Calculated properties

cubic UOs2 (space group No. 227) / r²SCAN / D(E) averaged from about 0.2 eV below to about 0.2 eV above EF: 1.348 states/eV per atom / spin polarization around the Fermi energy: 46.68 % / largest atomic spin magnetic moment: 2.001 μB
tetragonal Mo2N (space group No. 136) / WC / D(E) averaged from about 0.2 eV below to about 0.2 eV above EF: 0.722 states/eV per atom
orthorhombic Nb5Pb (space group No. 65), under biaxial strain of +1% in the (010) plane, other dimensions fixed / HSE06 / D(E) averaged from about 0.2 eV below to about 0.2 eV above EF: 0.637 states/eV per atom / ΔE vs. the undeformed cell: 4.365 meV atom⁻¹ / average in-plane stress (σxx + σyy)/2 (tensile > 0): 3.622 GPa
cubic K2TaBr6 (space group No. 225) / r²SCAN / D(E) averaged from about 0.2 eV below to about 0.2 eV above EF: 0.977 states/eV per atom
rhombohedral Mg2Pt3Si (space group No. 166), keeping the Mg2Ni3Si lattice / rev-vdW-DF2 / D(E) averaged from about 0.2 eV below to about 0.2 eV above EF: 0.253 states/eV per atom
Bi (space group Pnma), started as P21/m / PBEsol (remark: doubtful: the k-mesh, or the interpolation on it, may be too coarse) / D(E) averaged from about 0.2 eV below to about 0.2 eV above EF: 0.448 states/eV per atom / average Fermi velocity: 6.068 10⁵ m/s
tetragonal ScNbRuIn (space group No. 99) / BEEF-vdW / D(E) averaged from about 0.2 eV below to about 0.2 eV above EF: 0.804 states/eV per atom / average Fermi velocity: 2.423 10⁵ m/s
tetragonal FeCo3 (space group No. 123) / PBEsol+SOC / D(E) averaged from about 0.2 eV below to about 0.2 eV above EF: 1.079 states/eV per atom / largest atomic spin magnetic moment: 2.644 μB / largest absolute orbital contribution to an atom's magnetic moment: 0.077 μB
tetragonal Mg4FeSTe4 (space group No. 82) / rVV10+SOC / D(E) averaged from about 0.2 eV below to about 0.2 eV above EF: 0.498 states/eV per atom / largest atomic spin magnetic moment: 3.194 μB / largest absolute orbital contribution to an atom's magnetic moment: 0.138 μB
rhombohedral In2O (space group No. 166) / r²SCAN / D(E) averaged from about 0.2 eV below to about 0.2 eV above EF: 0.187 states/eV per atom
cubic Mo7Al (space group No. 225) / v2-sregTM (remark: doubtful) / D(E) averaged from about 0.2 eV below to about 0.2 eV above EF: 0.997 states/eV per atom
orthorhombic YSc2Si4 (space group No. 71) / WC / D(E) averaged from about 0.2 eV below to about 0.2 eV above EF: 0.328 states/eV per atom
Fe2ZnSi (space group P4/mmm), +1.5% uniaxial strain along [001] / LDA / D(E) averaged from about 0.2 eV below to about 0.2 eV above EF: 0.950 states/eV per atom / average Fermi velocity: 2.756 10⁵ m/s / spin polarization around the Fermi energy: -61.10 % / largest atomic spin magnetic moment: 0.657 μB / MCA energy (positive for easy-axis anisotropy): 0.028 meV atom⁻¹ / Ku: 0.412 MJ/m³
NbGe2 (space group I4/mmm), -1.5% biaxial strain in the (001) plane / PBEsol / D(E) averaged from about 0.2 eV below to about 0.2 eV above EF: 0.294 states/eV per atom / average Fermi velocity: 7.014 10⁵ m/s / ΔE vs. the undeformed cell: 8.502 meV atom⁻¹ / average in-plane stress (σxx + σyy)/2 (tensile > 0): -5.431 GPa
tetragonal CaIn2Bi (space group No. 123) / r²SCAN / D(E) averaged from about 0.2 eV below to about 0.2 eV above EF: 0.412 states/eV per atom
HgTlAsSe (space group R3m) / r²SCAN / D(E) averaged from about 0.2 eV below to about 0.2 eV above EF: 0.041 states/eV per atom